compound; space group; system; theory; remark; surface energy γ [J/m^2]; experiment
isoferroplatinum (Pt₃Fe); -; (111) surface plane, 8.9 Å thick layer; MEAM (force field); not the ground state; 2.10; -
zirconium dodecaboride; Fm3̄m, No. 225; (001) surface plane, 11.1 Å thick layer; PET-MAD-S 1.6 (machine-learned potential); -; 3.73; -
TaN; P63/mmc; (10-10) surface, 10.1 Å film; PET-OMat-S (machine-learned potential); -; 1.41; -
AlYO₃; P3m1, No. 156; (112̄0) surface plane, 8.3 Å thick layer; PBEsol; -; 1.05; -
yttrium tetraboride; P4/mbm, No. 127; (100) surface plane, 7.1 Å thick layer; PET-MAD-S 1.6 (machine-learned potential); -; 2.51; -
MoSiC₂; R3m, No. 160; (112̄0) surface plane, 9.3 Å thick layer; PBE; -; 1.82; -
α-copper indium diselenide; -; (110) surface plane, 6.2 Å thick layer; PBE+D4; doubtful: it includes the strain energy of another functional's geometry; 0.53; -
cuprite (cuprous oxide); -; (111) surface plane, 9.9 Å thick layer; CHGNet 0.3.0 (machine-learned potential); -; 0.50; -
Ni₂PAs; C2/m, No. 12; (010) surface plane, 8.7 Å thick layer; RPBE; doubtful: it includes the strain energy of another functional's geometry; 0.89; -
ScInN₂; Pmmn, No. 59; (010) surface plane, 9.1 Å thick layer; PBEsol; -; 1.04; -
SnPbS₂; P4/mmm, No. 123; (110) surface plane, 8.7 Å thick layer; PBE; doubtful: it includes the strain energy of another functional's geometry; 0.23; -
In₄GaP₅; Imm2, No. 44; (100) surface plane, 8.2 Å thick layer; PET-MAD-S 1.6 (machine-learned potential); -; 0.72; -
Al₂PAs; P3m1, No. 156; (112̄0) surface plane, 7.9 Å thick layer; PBE; doubtful: it includes the strain energy of another functional's geometry; 0.70; -
Ge₅Si₂C; P3m1, No. 156; (112̄0) surface plane, 9.4 Å thick layer; PET-OMAD-S (machine-learned potential); doubtful: the cells may differ in a second way, such as a distortion that only some of them made, so their differences needn't come from the stated change; 0.49; -
zincblende indium phosphide; -; (110) surface plane, 18.7 Å thick layer; WC; doubtful: it includes the strain energy of another functional's geometry; 0.69; surface energy 0.86 J/m² (single crystal, (110) face, indentation bend fracture)
zinc-blende GaN; F-43m; (110) surface, 6.4 Å film; PW91; doubtful: it includes the strain energy of another functional's geometry; 1.83; -
Au6Ag; C2/m; (001) surface, 6.4 Å film; PBEsol; -; 1.23; -
Sc₂In₃AlN₆; C2/m, No. 12; (010) surface plane, 4.8 Å thick layer; PBEsol; -; 2.11; -
palladium ditelluride; Pa3̄, No. 205; (111) surface plane, 11.4 Å thick layer; r2SCAN; -; 0.51; -
ZrMoN₂; P6̄m2, No. 187; (112̄0) surface plane, 7.5 Å thick layer; PET-MAD-S 1.6 (machine-learned potential); -; 1.80; -
Cu3Sn; P63/mmc; (0001) surface, 4.3 Å film; BLYP; -; 0.75; -
Mg₂ZnO₃; C2/m, No. 12; (010) surface plane, 13.6 Å thick layer; SevenNet-l3i5 (machine-learned potential); -; 1.71; -
WGeSi; Ibam, No. 72; (100) surface plane, 8.0 Å thick layer; MACE-MPA-0 (machine-learned potential); -; 1.78; -
FeCo₄; C2/m, No. 12; (001) surface plane, 15.8 Å thick layer; PET-OMat-S (machine-learned potential); -; 2.56; -